Within r²SCAN, Ga<sub>3</sub>Rh<sub>4</sub>SnSr<sub>2</sub> (P-4m2, #115) is found to have a resistivity–mean free path product along the worst axis of 32.5 ×10⁻¹⁶ Ω m².
Within r²SCAN, Sc3CoAl (C2/m) is found to have a resistivity–mean free path product along the worst axis of 59.1 ×10⁻¹⁶ Ω m².
Cr<sub>4</sub>GaGeN<sub>2</sub> (P-6m2, #187) was studied in r²SCAN, where its resistivity–mean free path product along the worst axis equals 60.4 ×10⁻¹⁶ Ω m².
Within r²SCAN, Al<sub>10</sub>Sr<sub>7</sub> (R-3m, #166) is found to have a resistivity–mean free path product along the worst axis of 57.2 ×10⁻¹⁶ Ω m².